First-principles data

Q: What does r2SCAN+rVV10 give for Sc5O2 (C2/m)?
A: The E_f is -1.8 eV atom⁻¹.

Task: estimate the r²SCAN result for Fe9Zr2Th (R-3m).
Answer: E_f -0.1 eV atom⁻¹

Task: estimate the r2SCAN+rVV10 result for Al4RuLaGe2 (P4/mmm).
Answer: E_f -0.6 eV atom⁻¹

Q: What does r²SCAN give for GaFe47Ge16 (I4/mmm)?
A: The E_f is -0.1 eV atom⁻¹.

Task: estimate the r2SCAN+rVV10 result for Hf3Mg5 (P-6m2).
Answer: E_f 0.0 eV atom⁻¹

Q: What does r2SCAN+rVV10 give for SrGaSnH (P3m1)?
A: The E_f is -0.6 eV atom⁻¹.

Q: What does r²SCAN give for Mo2NiAs (C2/m)?
A: The E_f is -0.1 eV atom⁻¹.

Q: What does r²SCAN give for Ta32Ge32C (R3) (treated as non-magnetic)?
A: The E_f is -0.3 eV atom⁻¹.